| crystal | case | functional | average effective coordination number of H | average length of bonds to H [Å] |
|---|---|---|---|---|
| antipolar orthorhombic (Pbca) ZrO2 with N on 3.12% of the anion sites and H on 3.12% of the anion sites | unstrained Zr32O60N2H2 supercell | r2SCAN+rVV10 | 2.9 | 2.212 |
| polar Pca2₁ phase of HfO2 with 3.12 cat.% La and H on 1.56% of anion sites | zero stress, one Hf31LaO63H special quasirandom structure (SQS) | r2SCAN+rVV10 | 2.8 | 2.079 |